DFT results

r²SCAN predicts that AuInMg (space group P6̄2m) has a L* of 89, a CIELAB a* of 0.00, a b* value of -1 and a CIELAB chroma of 1.

r²SCAN gives PdPt₅Y₂ (space group Pbam) a L* of 80, a CIELAB a* of -4, a b* value of -6 and a CIELAB chroma of 7.

r²SCAN predicts that AlFeNiTa (space group F4̄3m) has a L* of 75, a CIELAB a* of 6, a b* value of -1 and a CIELAB chroma of 6.

r²SCAN predicts that Zr2Zn2Ga (space group P4/mbm) has a L* of 78, a CIELAB a* of -3, a b* value of 3 and a CIELAB chroma of 4.

r²SCAN predicts that Hf₄Ni₃Pt (space group Pmm2) has a L* of 77, a CIELAB a* of 1, a b* value of 2 and a CIELAB chroma of 2.

r²SCAN predicts that InNi₃Sc₃ (space group Cmcm) has a L* of 77, a CIELAB a* of 0.00, a b* value of 2 and a CIELAB chroma of 2.

r²SCAN gives CaGaGeRh₂ (space group I4mm) a L* of 76, a CIELAB a* of 2, a b* value of 3 and a CIELAB chroma of 3.

r²SCAN gives Cu₂GePd₈ (space group C2/m) a L* of 83, a CIELAB a* of 0.00, a b* value of 5 and a CIELAB chroma of 5.

r²SCAN gives La3Cu2Si4 (space group C2/m) a L* of 72, a CIELAB a* of 1, a b* value of 2 and a CIELAB chroma of 2.

r²SCAN gives GeIr₃Sc₂ (space group R3̄m) a L* of 81, a CIELAB a* of -4, a b* value of 4 and a CIELAB chroma of 6.

r²SCAN predicts that MgPt₂Ta (space group Pmm2) has a L* of 78, a CIELAB a* of 2, a b* value of 8 and a CIELAB chroma of 8.

r²SCAN predicts that PdScSn₄ (space group I4/mcm) has a L* of 80, a CIELAB a* of 1, a b* value of 3 and a CIELAB chroma of 3.